When NaAsS2 (monoclinic, P21/c) is measured, the density is 2.86 g/cm³ (directly measured density).
Task: estimate the r²SCAN result for monoclinic NaAsS2 (Cc).
Answer: unit-cell edge length a 12.65 Å, lattice constant b 5.776 Å, lattice constant c 5.646 Å, theoretical density 2.834 g/cc, mean nearest-neighbor separation 2.384 Å and conventional-cell β 113.0 deg

Task: estimate the MACE-MPA-0 (machine-learned potential) result for rhombohedral SnLa2BaO6 (R3).
Answer: volume 17.5 Å³/atom

Q: What does GGA-PBEsol give for wurtzite-derived Mg2PN3 (-2% biaxial strain in the (100) plane) (remark: without LO-TO splitting)?
A: The highest Γ-point phonon frequency is 994 cm^-1.

Task: estimate the r²SCAN result for monoclinic ZnSr2AsSb (P21/m).
Answer: formation energy -1.06 eV atom⁻¹